With HSE06, we obtain for $\mathrm{Na_{Ti}}$ in tetragonal barium metatitanate (space group P4mm, No. 99) (remark: the perfect host is probably unstable at 0 K; the host's gap is unsure) a transition level above valence band (+1/-3) of 0.69 eV and a transition level below conduction band (+1/-3) of 2.66 eV.

Calculations on $\mathrm{N_{O}}$–$\mathrm{Ta_{Sn}}$ in tetragonal rutile tin(IV) oxide (lowest-energy configuration for each charge state) with r2SCAN (remark: the pair may not be bound; its two charges lie on unlike sites or axes; not checked against measurements) yield a transition level above valence band (+1/0) of 0.71 eV, a pressure coefficient of the transition level's height above the valence band (+1/0) of -6 meV/GPa and a pressure coefficient of the transition level's depth below the conduction band (+1/0) of 60 meV/GPa.

With HSE06, we obtain for $\mathrm{Sc_{Hf}}$–$\mathrm{V_{O}}$ in baddeleyite-type hafnium(IV) oxide (3-coordinate O site, mean O–Hf bond length 2.08 Å, spin-only moments 1 μB (charge 0) and 0 μB (charge -1), charge -1 in a higher-lying local minimum) a transition level above valence band (0/-1) of 4.60 eV and a transition level below conduction band (0/-1) of 1.12 eV.

Calculations on an extra Ni atom in organosilicate low-k glass (SiCOH) with one methyl group bonded to each Si (mean of per-cell minimum-energy sites) with r2SCAN (remark: not checked against measurements; the glass is a bond-switching model) yield a transition level above valence band (+2/+1) of 0.72 eV, a transition level above valence band (+1/0) of 3.11 eV and a transition level above valence band (0/-1) of 4.97 eV.